MoN₂Ta (C2/m) | DFT (PBE) | energy of formation -0.69 eV/atom